Simulation summary

compound & symmetry & functional & remark & ratio of bulk to shear moduli (K/G) & longitudinal acoustic velocity [km/s] & v$_t$ [km/s] & average elastic wave velocity v$_m$ [km/s] & Debye temperature θ$_D$ [K] & minimum lattice thermal conductivity κ$_{min}$ [W m⁻¹ K⁻¹] \\
\hline
CoPd2Te2 & Ibam & r²SCAN & metallic, and in good metals electrons carry most of the heat & 2.45 & 4.00 & 2.06 & 2.31 & 260 & 0.65 \\